First-principles data

cubic Zn3CdO4 (zinc cadmium oxide) (P-43m) | PBE (remark: doubtful: the gap is so narrow that the bands may be inverted) | m_e*: 0.06 m₀
rhombohedral WTe2 (tungsten(IV) telluride) (R3m) | rev-vdW-DF2 | m_e*: 0.45 m₀
monoclinic SiAsPO7 (P2_1) | PBEsol | m_e*: 0.57 m₀
orthorhombic Sb2SeS2 (Pnma) | LDA | m_e*: 0.35 m₀
rhombohedral CrSiTe3 (chromium silicon tritelluride) (R-3), 2D form, layer count 1 | PBE+D3(BJ) | m_e*: 0.59 m₀
Ga3BP4 (P-43m) | PBEsol | m_e*: 0.28 m₀
trigonal Na2TeO3 (sodium tellurate(IV)) (P321) | PBEsol | m_e*: 1.09 m₀
monoclinic MgCdZn2Sn2O8 (C2/m) | PBEsol+U | m_e*: 0.18 m₀
W2Te3S (Cm) | r2SCAN | m_e*: 0.63 m₀
monoclinic K6InAs3 (potassium indium arsenide) (P2_1/m) | r²SCAN+D3(BJ)-ATM | m_e*: 0.18 m₀
monoclinic HfZrTiSiO8 (P2) | r2SCAN (remark: doubtful) | m_e*: 1.17 m₀
ZrSnS4 (P2/m), sheet, 2 layers | PBE+D3(BJ) (remark: doubtful: the gap is so narrow that the bands may be inverted) | m_e*: 0.37 m₀
monoclinic SiS2 (silicon(IV) sulfide) (P2_1/c), 2D form, layer count 1 | PBE+D3(BJ) | m_e*: 0.49 m₀
tetragonal Zn6Te5Se (P-4m2) | LDA | m_e*: 0.09 m₀
BN (Fmm2), sheet, 5 layers | rev-vdW-DF2 (remark: doubtful) | m_e*: 0.54 m₀
ZrGeSi4N8 (Pm) | GFN1-xTB (tight binding) (remark: doubtful) | m_e*: 3.62 m₀
tetragonal HfSnSiGeO8 (I-4m2) | PBEsol | m_e*: 0.33 m₀
BiSbCr2O6 (R3) | PBE (remark: doubtful: the gap is so narrow that the bands may be inverted) | m_e*: 1.29 m₀
monoclinic Sn2S3Se (Cm), 2D form, 2-layer | PBE+D3(BJ) (remark: doubtful) | m_e*: 0.38 m₀
trigonal SrPb2F6 (strontium lead fluoride) (P-3m1) | GLLB-SC (remark: doubtful) | m_e*: 1.08 m₀
monoclinic InGaAl4B2P8 (Pm) | PBE+D3(BJ) | m_e*: 0.36 m₀
Cs2PbGeI4Br2 (I4/mmm) | PBE | m_e*: 0.09 m₀
3R-tungsten(IV) sulfide (R3m), 2D form, 3-layer | r²SCAN+D3(BJ) | m_e*: 0.30 m₀
monoclinic In2SeS (Cm), 2D form, 2-layer | vdW-DF-cx | m_e*: 0.18 m₀
GeSb2SeTe3 (R3m) | r2SCAN (remark: doubtful) | m_e*: 0.13 m₀
rhombohedral CdZnSn2O6 (cadmium zinc tin oxide) (R3) | AM05 | m_e*: 0.17 m₀
triclinic CdMgZnO3 (cadmium magnesium zinc oxide) (P1) | r2SCAN | m_e*: 0.24 m₀
CuAgTi3TeP6O24 (R3) | SCAN (remark: doubtful) | m_e*: 5.25 m₀
monoclinic GeP (germanium monophosphide) (C2/m) | PBE+D3(BJ) (remark: doubtful) | m_e*: 0.26 m₀
monoclinic BiScSb2Se2Te4 (Pm) | PBE | m_e*: 0.41 m₀
Li3AgF4 (Im-3m) | PBE | m_e*: 0.54 m₀
monoclinic ScIn3Si4O14 (C2) | PBEsol | m_e*: 0.41 m₀